{"compound": "YZrCu2Ga2", "space_group": "P-6m2", "system": "(11-20) surface, 8.5 Å film", "method": "vdW-DF2", "density of states within about 0.2 eV of the Fermi energy [states/eV per atom]": 0.974}
{"compound": "Fe₅Sn", "space_group": "P-3m1, no. 164", "system": "(10-10) face, thickness t = 14.2 Å", "method": "HISS", "density of states within about 0.2 eV of the Fermi energy [states/eV per atom]": 0.199, "spin polarization near the Fermi level [%]": 7.85, "maximum site-projected spin moment [μ_B]": 3.109}
{"compound": "PdAl₄Si", "space_group": "I4₁/amd, no. 141", "system": "(110) face, thickness t = 6.3 Å", "method": "PBEsol", "density of states within about 0.2 eV of the Fermi energy [states/eV per atom]": 0.369}
{"compound": "TaNi4Ga", "space_group": "C2/m", "system": "(100) surface, 4.2 Å film", "method": "r2SCAN+rVV10", "density of states within about 0.2 eV of the Fermi energy [states/eV per atom]": 0.579}